Simulation summary

* Ti3InN [Pm-3m]: r²SCAN highest magnetic moment on any atom 0.38 μ_B, μ_0M_s 0.00 T, abs(P(E_F)) 0.0 %, min(E_non-FM) − E_FM -8 meV per magnetic atom
* Nb₄FeGe [P4/mcc, no. 124]: r²SCAN highest magnetic moment on any atom 1.72 μ_B, μ_0M_s 0.00 T, abs(P(E_F)) 0.0 %, min(E_non-FM) − E_FM -13 meV per magnetic atom
* L11 CoPt [R-3m, no. 166]: r²SCAN highest magnetic moment on any atom 2.09 μ_B, μ_0M_s 0.98 T, abs(P(E_F)) 63 %, min(E_non-FM) − E_FM 110 meV per magnetic atom; vs experiment: CoPt (CuAuI type, P4/mmm): ordered moment = 1.6 μB (for Co, atomically ordered); CoPt (L1_0, P4/mmm): saturation magnetisation = 1.01 T